Calculated properties

* GeRuSi (space group F-43m): DFT (PBE) DOS within ~0.2 eV of EF 0.771 states/eV per atom, average Fermi velocity 4.800 10⁵ m/s
* ZrMoSe3Te (space group P3m1), -2.4% biaxial strain in the (0001) plane: r2SCAN meta-GGA DOS within ~0.2 eV of EF 0.440 states/eV per atom
* AlVTe4 (space group P-6m2): PBE+D3(BJ) DOS within ~0.2 eV of EF 0.543 states/eV per atom, degree of spin polarisation around EF -29.15 %, highest spin magnetic moment among all atomic sites 0.890 μ_B
* AgGaSSe (space group P-6m2): PBE+D3(BJ) DOS within ~0.2 eV of EF 0.392 states/eV per atom
* WC-type WN: optB88-vdW DOS within ~0.2 eV of EF 0.533 states/eV per atom, average Fermi velocity 6.862 10⁵ m/s
* TiO (space group P63/mmc): DFT (PBE) (remark: doubtful) DOS within ~0.2 eV of EF 0.175 states/eV per atom
* PdNiSi4 (space group R-3m), lattice parameters set to CoNiSi4 values: DFT (PBEsol) DOS within ~0.2 eV of EF 0.315 states/eV per atom
* CaCuP (space group P63/mmc): r2SCAN meta-GGA (remark: doubtful) DOS within ~0.2 eV of EF 0.046 states/eV per atom
* BaSb2 (space group P21/m): PBE+D3(BJ) (remark: doubtful) DOS within ~0.2 eV of EF 0.134 states/eV per atom
* Co3ZnSi5 (space group P3m1), +3.6% isotropic strain within the (0001) plane: RPBE (remark: doubtful) DOS within ~0.2 eV of EF 0.550 states/eV per atom
* MoReTe4 (space group P-6m2): DFT-LDA DOS within ~0.2 eV of EF 0.649 states/eV per atom, highest spin magnetic moment among all atomic sites 0.000 μ_B
* NbW (space group Pm-3m): r2SCAN meta-GGA DOS within ~0.2 eV of EF 0.609 states/eV per atom, average Fermi velocity 7.884 10⁵ m/s
* TiMoS2Te2 (space group P3m1): MS2 DOS within ~0.2 eV of EF 0.306 states/eV per atom
* SrZrNi4Si4 (space group P4mm): DFT (PBE) DOS within ~0.2 eV of EF 0.600 states/eV per atom
* WReS4 (space group P-6m2): LDA (VWN) DOS within ~0.2 eV of EF 0.565 states/eV per atom
* Li2Sn2C3 (space group R3m), at 4 GPa: r2SCAN meta-GGA DOS within ~0.2 eV of EF 0.292 states/eV per atom
* Ni3Cu3Sn2 (space group Amm2), +2.4% isotropic strain within the (100) plane: DFT (PBE) DOS within ~0.2 eV of EF 0.578 states/eV per atom, total energy per atom referenced to zero strain 8.710 meV atom⁻¹, average in-plane stress (tensile positive) 4.181 GPa
* CuZr (space group Pm-3m): DFT (PBEsol) DOS within ~0.2 eV of EF 1.348 states/eV per atom, average Fermi velocity 3.058 10⁵ m/s
* PbGe3 (space group P63mc), lattice parameters set to SnGe3 values: LAK DOS within ~0.2 eV of EF 0.089 states/eV per atom
* CrMoN2 (space group R-3m), on the lattice of TiMoN2: DFT (PBEsol) DOS within ~0.2 eV of EF 0.640 states/eV per atom, average Fermi velocity 3.630 10⁵ m/s, degree of spin polarisation around EF 36.25 %, highest spin magnetic moment among all atomic sites 2.571 μ_B
* Ti2CoCu (space group P4/mmm), shear strain of +4.5% between the [100] and [001] directions: BLYP DOS within ~0.2 eV of EF 1.293 states/eV per atom, degree of spin polarisation around EF -1.51 %
* PdPtGe (space group Amm2), shear strain of +5.4% between the [010] and [001] directions: DFT-LDA DOS within ~0.2 eV of EF 0.231 states/eV per atom
* VW2GeSi5 (space group I4mm): DFT (PBEsol) DOS within ~0.2 eV of EF 0.280 states/eV per atom
* KLaSn2Te6 (space group P4/mmm): DFT (PBEsol) (remark: doubtful) DOS within ~0.2 eV of EF 0.417 states/eV per atom